Simulation summary

At the r2SCAN level, oxygen substituting for carbon complexed with phosphorus substituting for carbon in 4H-silicon carbide (4H polytype, charge +1, C1 symmetry, atom: the defect's O, with 2 Si as neighbours) shows a bond angle Si-O-Si of 140 degrees. At the r2SCAN level, a tellurium substitutional complexed with oxygen in an interstitial position in silicon-I (charge +2, C1 but nearly Cs symmetry, atom: the defect's O, with 2 Si as neighbours) shows a bond angle Si-O-Si of 163 degrees.